Calculated properties

PtBr2 [Pnnm] by r2SCAN+D4 => mean electron mass 0.68 m_e
Y2Se3Br [Immm] by DFT-r2SCAN => mean electron mass 0.39 m_e
Li$_4$FeSb$_2$ (lithium iron antimonide) [Cm, no. 8] by DFT-r2SCAN => mean electron mass 3.52 m_e
HgBr2 [Cmc21] by DFT-r2SCAN => mean electron mass 0.40 m_e
ThNCl [P4/nmm, no. 129] by r2SCAN+rVV10 => mean electron mass 0.68 m_e
BaCuSbSe$_3$ [Cc, no. 9] by DFT-r2SCAN => mean electron mass 0.32 m_e
InI (indium iodide) [Cmcm, no. 63] by r2SCAN+rVV10 => mean electron mass 0.25 m_e
ZrICl [C2/m, no. 12] by DFT-r2SCAN => mean electron mass 1.26 m_e
Cu$_3$Ga$_4$AsSe$_6$ [R3, no. 146] by DFT-r2SCAN => mean electron mass 0.09 m_e
ordered Mg$_{0.5}$Zn$_{0.5}$O [Pna2$_1$, no. 33] by DFT-r2SCAN => mean electron mass 0.32 m_e
half-Heusler TiIrSb by DFT-r2SCAN => mean electron mass 0.71 m_e
antiperovskite Mg$_3$AsN [Pm-3m, no. 221] by DFT-r2SCAN => mean electron mass 0.33 m_e
LuCl$_3$ (lutetium chloride) [R-3, no. 148] by DFT-r2SCAN => mean electron mass 1.84 m_e
Mg$_2$ZnO$_3$ (magnesium zinc oxide) [P-3m1, no. 164] by DFT-r2SCAN => mean electron mass 0.35 m_e
AlOI [Pmmn, no. 59] by r2SCAN+D4 => mean electron mass 0.75 m_e
LuZnGaO$_4$ (lutetium zinc gallium oxide) [P2/m, no. 10] by DFT-r2SCAN => mean electron mass 0.34 m_e
Li4Ge5O12 [C2/c] by DFT-r2SCAN => mean electron mass 0.40 m_e
Pb2HfTiO6 [I4mm] by DFT-r2SCAN => mean electron mass 1.08 m_e
Cd$_2$SeCl$_2$ [P-3m1, no. 164] by r2SCAN+rVV10 => mean electron mass 0.35 m_e
HfSe$_2$S [P2$_1$/m, no. 11] by r2SCAN+D4 => mean electron mass 0.32 m_e
LiBiS$_2$ (lithium bismuth sulfide) [Fd-3m, no. 227] by r2SCAN+D4 => mean electron mass 0.39 m_e
CsMnBi intermetallic [P4/nmm, no. 129] by r2SCAN+rVV10 => mean electron mass 0.44 m_e
SrBeI$_4$ (strontium beryllium iodide) [I4$_1$/a, no. 88] by r2SCAN+rVV10 => mean electron mass 0.68 m_e
RbNbOI$_4$ [C2, no. 5] by DFT-r2SCAN => mean electron mass 1.77 m_e